DFT results

Ta6S (P-1, #2)
functional: r2SCAN meta-GGA
ω_max: 396 cm-1
average phonon frequency: 161 cm-1
Debye temperature from the mean lattice vibrational frequency: 308 K
width of the largest phonon bandgap: 77 cm-1
energy of zero-point lattice vibrations: 29.9 meV per atom
specific heat at constant volume at 298 K: 0.147 J/(g K)

Pd3TlH (Pm-3m)
functional: r2SCAN meta-GGA
ω_max: 455 cm-1
average phonon frequency: 172 cm-1
Debye temperature from the mean lattice vibrational frequency: 331 K
width of the largest phonon bandgap: 161 cm-1
energy of zero-point lattice vibrations: 32.1 meV per atom
specific heat at constant volume at 298 K: 0.220 J/(g K)

BeO (P63/m)
functional: r2SCAN meta-GGA
ω_max: 1130 cm-1
highest zone-centre LO frequency: 1130 cm-1
average phonon frequency: 617 cm-1
Debye temperature from the mean lattice vibrational frequency: 1183 K
width of the largest phonon bandgap: 0 cm-1
energy of zero-point lattice vibrations: 114.7 meV per atom
experiment: BeO (P63mc): Debye temperature 1173 K (approximate); BeO (wurtzite (bromellite), P63mc): zone-centre LO phonon 1097 cm⁻¹ (E1)

Tl6SBr4 (P4/mnc, #128)
functional: r2SCAN+rVV10
ω_max: 228 cm-1
highest zone-centre LO frequency: 221 cm-1
average phonon frequency: 69 cm-1
Debye temperature from the mean lattice vibrational frequency: 132 K
width of the largest phonon bandgap: 66 cm-1
energy of zero-point lattice vibrations: 12.8 meV per atom